DFT results

1. HfTiS4 (space group P2/m), sheet, 1 layer: SevenNet-l3i5+D3(BJ) (machine-learned potential) cleaving energy 0.47 J m⁻²
2. WMoSe2Te2 (space group Pmn21), sheet, 2 layers: PBE+D3(BJ) cleaving energy 0.50 J m⁻²
3. Sn<sub>2</sub>GeSe<sub>6</sub> (space group P-31m), sheet, number of layers: 1: PBE+D3(BJ) cleaving energy 0.36 J m⁻²
4. WMoTe4 (space group Pm), sheet, 1 layer: PBE+D3(BJ) cleaving energy 0.57 J m⁻²
5. Y<sub>2</sub>GeI<sub>2</sub> (space group R-3m), sheet, 3 monolayers: r2SCAN+rVV10 cleaving energy 0.22 J m⁻²
6. VCrP2Se8 (space group C2), sheet, 1 layer: rVV10 cleaving energy 0.36 J m⁻²
7. CaCdBr<sub>4</sub> (space group P2/m), sheet, 2 monolayers: PET-OMat-S+D3(BJ) (machine-learned potential) cleaving energy 0.20 J m⁻²
8. Sn<sub>3</sub>V<sub>2</sub>O<sub>8</sub> (space group C2), sheet, 3 monolayers: rev-vdW-DF2 cleaving energy 0.34 J m⁻²